Calculated properties

With HSE06 hybrid DFT, we obtain for PbLi$_{2}$GeS$_{4}$ in I-42m (+2.4% uniaxial strain along [001]) a computed min. direct gap of 3.044 eV.

Calculations on WFeSr$_{2}$O$_{6}$ in Fm-3m with DFT (PBEsol) (remark: without LO-TO splitting) yield a highest-frequency Γ mode without LO–TO splitting of 807 cm^-1.

With r2SCAN meta-GGA, we obtain for Cs5AgCl4 in I4/mmm (on the lattice of Cs5AgBr4) an average nearest-neighbor distance of 3.588 Å and a Cl-site bond length averaged over the 6 nearest neighbours of 3.664 Å.

Calculations on GaIn$_{4}$MgO$_{8}$ in R3m with HSE06 hybrid DFT yield a near-Fermi-level density of states (DOS, window half-width ≈ 0.4 eV) of 0.079 states/eV per atom and a mixing energy relative to MgGa$_{5}$O$_{8}$ and MgIn$_{5}$O$_{8}$ in the F-43m structure of 13.91 meV per atom.

Calculations on Ir2Ni in P-3m1 (-1% uniaxial strain along [11-20]) with HISS yield a magnetic moment of 0.37 μ_B/atom.

Calculations on CoPd3Ni4 in P4/mmm with EAM (force field) (remark: without LO-TO splitting) yield a highest-frequency Γ mode without LO–TO splitting of 280 cm^-1.

With HSE06 hybrid DFT, we obtain for Zn$_{2}$PtBaGe in I4mm a ΔH$_{f}$ of -0.58 eV per atom.

Calculations on Ru$_{5}$NiTi in P4/mmm with PBEsol+DMFT yield a maximum long-time d-shell magnetic moment in the paramagnetic phase of 0.203 μB, a max. d-shell μ$_{inst}$ of 1.587 μB and a ratio of the quasiparticle effective mass to the band mass of 1.271.

With r2SCAN+D3(BJ), we obtain for AlNaP$_{2}$Se$_{4}$S$_{2}$ in P1 a hole eff. mass (directional harmonic avg.) of 1.048 m_0, a highest Γ-point phonon frequency of the simulation cell of 539.6 cm^-1 and a mixing energy relative to NaAlP$_{2}$Se$_{6}$ and NaAlP$_{2}$S$_{6}$ in the C2 structure of 6.043 meV per atom.

Calculations on AgB in R-3m with r2SCAN meta-GGA (remark: doubtful) yield an average v$_{F}$ of 8.874 10⁵ m/s.

Calculations on ordered W$_{0.5}$Mo$_{0.5}$SiC$_{2}$ in P3m1 (+2% uniaxial strain along [0001], other dimensions held) with DFT (PBEsol) (remark: without LO-TO splitting) yield a highest-frequency Γ mode without LO–TO splitting of 777 cm^-1.

With r2SCAN meta-GGA, we obtain for AlZnAu$_{2}$Li in P3m1 a bulk resistivity at room temperature of 10.8 uOhm cm.

With r2SCAN+rVV10, we obtain for PbMg$_{2}$I$_{6}$ in C2/m (remark: without LO-TO splitting) a highest-frequency Γ mode without LO–TO splitting of 234 cm^-1.

With HSE06 hybrid DFT, we obtain for TaGa2Al in I4/mmm a lowest optical-branch frequency at the BZ center (negative for an imaginary mode) of 123.0 cm^-1.

Calculations on Zn$_{4}$Pd$_{2}$LaCa$_{3}$ in C2 with r2SCAN meta-GGA yield a near-Fermi-level density of states (DOS, window half-width ≈ 0.4 eV) of 0.509 states/eV per atom, a Voigt–Reuss–Hill shear modulus of 22.95 GPa, a Hill-averaged Young's modulus of 60.59 GPa, a highest Γ-point phonon frequency of the simulation cell of 237.7 cm^-1, a mixing energy relative to Ca$_{2}$PdZn$_{2}$ and La$_{2}$PdZn$_{2}$ in the Immm structure of 4.701 meV per atom and a ν$_{VRH}$ of 0.320.

Calculations on Mo$_{4}$WNb in Cmm2 with PBEsol+SOC yield a near-Fermi-level density of states (DOS, window half-width ≈ 0.2 eV) of 0.523 states/eV per atom.

With HISS+SOC, we obtain for Hg$_{3}$NCl$_{3}$ in Pm a computed band gap of 2.32 eV.

Calculations on CaZn3Se4 in P-43m with r2SCAN meta-GGA yield a crystallographic density D$_{x}$ of 4.474 g/cm3, an average nearest-neighbor distance of 2.525 Å, an a-axis lattice constant of 5.895 Å and a Ca-site bond length averaged over the 4 nearest neighbours of 2.757 Å.

Calculations on Mo3RuN4 in P-3m1 with optB88-vdW yield a near-Fermi-level density of states (DOS, window half-width ≈ 0.2 eV) of 0.665 states/eV per atom.

Calculations on InNa$_{4}$I$_{5}$ in Immm (on the lattice of Na4AgI5) with r2SCAN meta-GGA (remark: without LO-TO splitting) yield a highest-frequency Γ mode without LO–TO splitting of 173 cm^-1.

Calculations on IrNaCs$_{2}$Cl$_{6}$ in P-3m1 with LDA+SOC (remark: doubtful) yield an average electron effective mass of 1.52 m_0.

Calculations on MgRbCsSe$_{2}$ in I-4m2 with HSE06 hybrid DFT yield an energy at which optical absorption first reaches 10 per micrometre of 3.139 eV, a reflectivity at 589 nm of 14.68 %, a n(589 nm) of 2.242, an extinction coefficient at 589 nm of 0.003, a n(193 nm) of 1.602 and an extinction coefficient at 193 nm of 1.024.

With HSE06 hybrid DFT, we obtain for ordered ZrSi$_{0.5}$Ge$_{0.5}$O$_{4}$ in I-4m2 (+2% biaxial strain in the (110) plane) a computed band gap of 6.23 eV.

Calculations on ordered Zr$_{2}$Sn$_{0.25}$Ge$_{0.75}$ in I4mm with HSE06 hybrid DFT yield a near-Fermi-level density of states (DOS, window half-width ≈ 0.4 eV) of 0.594 states/eV per atom and a mixing energy relative to Zr$_{2}$Ge and Zr$_{2}$Sn in the P4/nmm structure of 17.68 meV per atom.